amorphous ternary oxide containing gallium and zinc in a mole ratio of 5 to 1, O atom (bonded to 2 Ga and 1 Zn at 1.84 to 1.98 Å), defect-free, melt-quenched sample 7 by r2SCAN (remark: such values missed their lab check; a learned potential made the glass) -> electric quadrupole coupling constant C_Q of the O-17 nucleus 5.49 MHz, quadrupolar asymmetry parameter ηQ 0.52